{"compound": "K2MnFeCl6", "space_group": "I4/m", "method": "r2SCAN+U", "electron effective mass mn* (density of states) [m_e]": 0.79, "conduction-band effective DOS at room temperature [cm^-3]": 1.8e+19, "energy distance to the next-lowest conduction band with the same spin orientation [eV]": 0.45, "separation between Ec↑ and Ec↓ [eV]": 1.07, "hole mass [m_e]": 6.8, "m*_DOS,h [m_e]": 6.1}
{"compound": "Ti2FeRh", "space_group": "Fm-3m", "method": "DFT (r2SCAN)", "d ln μ/d ln V of the magnetic moment μ": 2.90, "bulk modulus under hydrostatic loading [GPa]": 169}
{"compound": "KGeAsSe₃", "space_group": "P2₁/m", "method": "r2SCAN+rVV10", "splitting of the top two valence bands [eV]": 0.66}
{"compound": "Rb₃AsBr₆", "space_group": "P2₁/c", "method": "r2SCAN+rVV10", "n(Rb 4p) per atom summed over filled states": 6.0, "occupied Rb 4p band centre relative to the VBM [eV]": -9.41, "n(As 4s) per atom summed over filled states": 2.0, "occupied As 4s band centre relative to the VBM [eV]": -9.17, "n(As 4p) per atom summed over filled states": 2.3, "n(Br 4p) per atom summed over filled states": 5.5}
{"compound": "BaMn₂Ru₄O₁₁", "space_group": "C2/c", "method": "r2SCAN+U", "Pugh ratio (K/G)": 2.40, "longitudinal acoustic velocity [km/s]": 6.17, "shear sound velocity [km/s]": 3.19, "average speed of sound [km/s]": 3.57, "Debye temperature (ΘD) [K]": 471, "minimum lattice thermal conductivity κ_min [W m⁻¹ K⁻¹]": 1.4}
{"compound": "YAuSnTe₃", "space_group": "P2₁/m", "method": "r2SCAN+rVV10", "splitting of the top two valence bands [eV]": 0.17}
{"compound": "K₃Na₂TlBr₆", "space_group": "C2/m", "method": "r2SCAN+rVV10 shifted to the HSE06 gap", "direct optical absorption onset E_onset at 1 μm⁻¹ [eV]": 4.63, "calculated absorption edge offset above Eg [eV]": 0.05, "direct optical absorption onset E_onset at 10 μm⁻¹ [eV]": 5.16, "absorption coefficient at 589 nm from direct transitions [per μm]": 0.00, "limiting efficiency of a 0.5-micrometre-thick solar cell based on the direct absorption spectrum [%]": 0.0}
{"compound": "Tc(SeO₃)₂", "space_group": "P2₁/c", "method": "DFT (r2SCAN)", "me* (25° from a*) [m_e]": 5.8, "electron effective mass me* along the b direction [m_e]": 9.2, "me* (6° from [101̄]) [m_e]": 26}
{"compound": "CaIrZnIn", "space_group": "Cmc2₁", "method": "DFT (r2SCAN)", "n(In 5p) per atom summed over filled states": 2.6, "EF-referenced center of mass of the occupied In 5p partial DOS [eV]": -2.81}
{"compound": "Tb₃YN₄", "space_group": "Cmmm", "method": "hybrid DFT (HSE06)", "remark": "4f levels left out", "calculated min. direct gap [eV]": 0.86}
{"compound": "La₃NiPt₃", "space_group": "Imm2", "method": "DFT (r2SCAN)", "free-carrier plasma energy without interband screening [eV]": 3.38, "minimum Drude plasma frequency over polarization directions [eV]": 2.41, "lowest plasmon energy [eV]": 11.24, "fraction of incident sunlight absorbed by an opaque specimen [%]": 46, "fraction of daylight transmitted by a 10-nm-thick film [%]": 28, "spectral extent of optical hyperbolicity [eV]": 0.00}
{"compound": "FeRu₅Ga₆", "space_group": "Immm", "method": "DFT (r2SCAN)", "resistivity × MFP, worst axis [×10⁻¹⁶ Ω m²]": 29.0}
{"compound": "LiYCdCl6", "space_group": "P-31c", "method": "r2SCAN+rVV10 shifted to the HSE06 gap", "n∞": 1.80, "clamped-ion dielectric permittivity ε(∞)": 3.23, "real refractive index (589 nm)": 1.83, "optical birefringence (λ → ∞)": 0.020, "birefringence Δn at 589 nm": 0.021, "Abbe number (νd)": 38}
{"compound": "YAlCO", "space_group": "P6₃mc", "method": "r2SCAN + spin-orbit coupling", "valence-band spin-splitting energy [meV]": 0.00, "conduction-band spin splitting [meV]": 0.00}
{"compound": "beta-Rb₂C₂O₄", "method": "DFT (r2SCAN)", "∂Eg/∂p [meV/GPa]": -29.7, "calculated band-gap deformation potential dE_g/d ln V [eV]": 0.93, "calculated aV (lowest direct gap) [eV]": 0.93, "bulk modulus under hydrostatic loading [GPa]": 31.4}
{"compound": "BaNi(CO₃)₂", "space_group": "R3̄", "method": "r2SCAN+U shifted to the HSE06 gap", "index of refraction at 589 nm for light polarized perpendicular to the c-axis": 1.79, "refractive index n in the crystallographic c direction at λ = 589 nm": 1.60}
{"compound": "LaY₃Mg", "space_group": "C2/m", "method": "DFT (r2SCAN)", "d ln μ/d ln V of the magnetic moment μ": 0.98, "bulk modulus under hydrostatic loading [GPa]": 36.4}
{"compound": "Ca₃ZnO₄", "space_group": "P4/mmm", "method": "DFT (r2SCAN)", "ab-plane effective electron mass [m_e]": 0.44, "effective electron mass in the c direction [m_e]": 0.40}
{"compound": "YScNiPt", "space_group": "F4̄3m", "method": "DFT (r2SCAN)", "CIELAB lightness L*": 73, "CIELAB a*": 2, "b* value": 15, "chroma (C*ab)": 15}
{"compound": "TbPaGe₂O₈", "space_group": "I4̄m2", "method": "DFT (r2SCAN)", "average Bader volume of Tb [Å³]": 13.0, "average Bader volume of Pa [Å³]": 14.8, "average Bader volume of Ge [Å³]": 8.0, "average Bader volume of O [Å³]": 14.4}
{"compound": "SrIrZnGa2", "space_group": "P4/mmm", "method": "DFT (r2SCAN)", "real permittivity ε′ at 633 nm": 13, "imaginary part of the dielectric constant at a wavelength of 633 nm": 10}
{"compound": "Ni₁₂CuGe₃", "space_group": "P4/mmm", "method": "DFT (r2SCAN)", "d ln μ/d ln V of the magnetic moment μ": 1.50, "bulk modulus under hydrostatic loading [GPa]": 210}
{"compound": "La₃Te₄Br", "space_group": "Pnma", "method": "r2SCAN+rVV10", "hole effective mass along the a axis [m_e]": 0.37, "m*h,∥c [m_e]": 0.91, "effective mass of holes in the b direction [m_e]": 2.1}
{"compound": "K3AgSn3Se8", "space_group": "P4/nbm", "system": "119Sn Mössbauer spectrum", "method": "r2SCAN+rVV10", "mean IS (vs. CaSnO₃ or SnO₂) [mm/s]": 1.63}